Calculated properties

Within DFT-PBEsol, Ce2CdSnO6 in R3 (remark: doubtful) is found to have a hole mass (harmonic mean over directions) of 2.025 m_e.
Within SevenNet-l3i5 (machine-learned potential), hafnium germanate (HfGeO4) in Cmmm (-3% (001) biaxial strain) (remark: without LO-TO splitting) is found to have a highest zone-center phonon frequency of 826 cm⁻¹.
Experiment gives unstrained NbC (Fm-3m) a shear modulus of 182 GPa and a Young's modulus of 580 GPa. Experiment gives unstrained NbC (rock salt, Fm-3m) a C11 of 620 GPa (single crystal) and a C12 of 200 GPa (single crystal). niobium carbide (NbC) in Fm-3m (in the HfC lattice) was studied in DFT-PBEsol, where its density of states within about 0.2 eV of the Fermi level equals 0.411 states/eV per atom, its mean Fermi velocity equals 7.393 10⁵ m/s, its shear modulus (Hill average) equals 167.2 GPa, its Young's modulus (Hill average) equals 398.4 GPa, its elastic constant C11 equals 466.5 GPa and its elastic constant C12 equals 89.06 GPa.
In4AlN5 in C2/m (+1% (001) biaxial strain) was studied in DFT-PBEsol (remark: doubtful), where its hole mass (harmonic mean over directions) equals 0.628 m_e.
Cu3Sc2AlO6 in C2/m was studied in DFT-PBE, where its formation energy equals -2.25 eV per atom.
yttrium niobate (YNbO4) in P2/c (+2% (010) biaxial strain, out-of-plane dimension fixed) was studied in SevenNet-l3i5 (machine-learned potential), where its energy relative to the unstrained cell equals 11.54 meV/atom and its mean in-plane stress, positive in tension equals 6.984 GPa.
Hf2ZrSSe5 in P3m1 (+0.5% (0001) biaxial strain) was studied in PBE+D3(BJ), where its volume equals 24.0 Å³ per atom.
Within rigid-ion Morse (force field), SnGe2SiO8 in Pmmm (+1.5% (001) biaxial strain, out-of-plane dimension fixed) is found to have an energy relative to the unstrained cell of 9.555 meV/atom and a mean in-plane stress, positive in tension of 10.06 GPa.
Rb4GaVF12 in P-3m1 was studied in r2SCAN+D3(BJ), where its formation energy equals -3.08 eV per atom.
rubidium hexafluoroplatinate(IV) (Rb2PtF6) in P-3m1 was studied in DFT-PBEsol (remark: doubtful: it includes the strain energy of another functional's geometry), where its formation energy equals -2.17 eV per atom.
Within vdW-DF-cx, TaNbN2 in Imm2 is found to have a density of states within about 0.2 eV of the Fermi level of 0.072 states/eV per atom.
Within DFT-PBE, Ta5NbSb2 in P-4m2 (-2% (001) biaxial strain) is found to have a density of states within about 0.2 eV of the Fermi level of 0.359 states/eV per atom, an energy relative to the unstrained cell of 19.54 meV/atom and a mean in-plane stress, positive in tension of -8.610 GPa.
Hf3NbN4 in P-1 (C2/m ordering, 42% unlike pairs) was studied in DFT-PBE, where its density of states within about 0.4 eV of the Fermi level equals 0.308 states/eV per atom.
Within DFT-PBEsol, an atomically thin sheet of Hf2PtS5Se (remark: doubtful) is found to have an ionization potential of 5.97 eV.
Cd5SeTe4 in Imm2 was studied in DFT (LDA), where its volume equals 31.9 Å³ per atom.
An atomically thin sheet of niobium diselenide (NbSe2) was studied in MACE-MPA-0 (machine-learned potential) (remark: without LO-TO splitting), where its highest zone-center phonon frequency equals 288 cm⁻¹.
Within PET-OMat-S (machine-learned potential), tungsten tetraboride (WB4) in Immm (remark: without LO-TO splitting) is found to have a highest zone-center phonon frequency of 812 cm⁻¹.
Within CHGNet 0.3.0 (machine-learned potential), ScTaV2Re2 in Imm2 (under 4 GPa pressure) is found to have a volume of 16.0 Å³ per atom.
Rb2FBr in P4/mbm (at 2 GPa) was studied in DFT-PBE, where its lowest optical phonon at the zone centre (negative if imaginary) equals -30.41 cm⁻¹ and its mean electronic relative permittivity equals 2.539.
Within LDA (VWN), In2ClI in Amm2 (+1.2% (001) biaxial strain) is found to have a calculated band gap of 1.09 eV.
Al3AgSn in Cm (at 10 GPa) was studied in DFT-PBEsol, where its lattice constant a equals 5.040 Å, its lattice constant b equals 2.937 Å, its lattice constant c equals 11.38 Å, its density equals 6.115 g/cm³, its mean distance to the nearest neighbour equals 2.734 Å and its shortest distance from Al to its first shell of neighbours equals 2.668 Å.
TiTa2NbC4 in Cmmm (-0.8% biaxial strain in the (001) plane) was studied in MACE-MPA-0 (machine-learned potential), where its energy relative to the unstrained cell equals 3.004 meV/atom and its mean in-plane stress, positive in tension equals -5.561 GPa.
Within GFN1-xTB (tight binding), SnPb3Se4 in Cmmm (-1.5% (001) biaxial strain) is found to have a volume of 24.5 Å³ per atom.
PdIrGe in P6_3/mmc was studied in DFT-PBEsol, where its volume equals 14.3 Å³ per atom.
Experiment gives Ni (Fm-3m) a saturation moment per atom of 0.61 μB (fcc, 298 K). fcc nickel was studied in DFT-r2SCAN, where its net magnetic moment equals 0.69 μB per atom.
Within EAM (force field), CoPtPdNi in Pm (+1% (001) biaxial strain, out-of-plane dimension fixed) is found to have an energy relative to the unstrained cell of 3.476 meV/atom and a mean in-plane stress, positive in tension of 4.240 GPa.
Si2CGe in R3m was studied in PET-OMat-S (machine-learned potential), where its volume equals 15.3 Å³ per atom.
Within PBE+D3(BJ), gamma-germanium nitride (-1% (111) biaxial strain) is found to have a calculated band gap of 2.23 eV.
WNbSe2Te2 in P3m1 was studied in rev-vdW-DF2, where its volume equals 23.7 Å³ per atom.
Within PW91, CsRbMnCl4 in I4mm (without spin polarization) (remark: doubtful: it includes the strain energy of another functional's geometry) is found to have an energy relative to the ferromagnetic start of 2733 meV per Mn atom.
When Si2N2O (Cmc21) is measured, the static permittivity is 6.1 (ceramic, sintered with lithium oxide additive). Si2N2O in Cmc21 (-1.2% biaxial strain in the (010) plane) was studied in DFT-PBEsol, where its static dielectric constant equals 6.2.
Within DFT-PBE, InAlO3 in R32 is found to have a formation energy of -2.17 eV per atom.